First-principles data

r2SCAN run on CdInSbSe (R3m) (remark: doubtful: the gap is so narrow that the bands may be crossed or inverted) finished: calculated direct gap Eg,dir = 0.120 eV
r2SCAN run on Cu2CdGeSTe3 (Cm), (0 1 0) facet, thickness t = 4.2 Å finished: calculated direct gap Eg,dir = 1.363 eV
HSE06 run on InGaPSb (Pmm2), (1 0 0) facet, thickness t = 10.5 Å finished: calculated direct gap Eg,dir = 1.150 eV
r2SCAN run on CoTeBr (C2/m), ultrathin sheet, 1L finished: calculated direct gap Eg,dir = 1.270 eV
LDA run on SnGeO4 (Pmmm) finished: calculated direct gap Eg,dir = 0.649 eV
HSE06 run on Mg2Cd3S2Se3 (Cm), (0 1 0) facet, thickness t = 8.4 Å finished: calculated direct gap Eg,dir = 2.970 eV
PBEsol run on AlSiCN (P3m1), (11-20) facet, thickness t = 7.7 Å finished: calculated direct gap Eg,dir = 2.080 eV
HSE06 run on lithium metaplumbate (C2/c) finished: calculated direct gap Eg,dir = 2.588 eV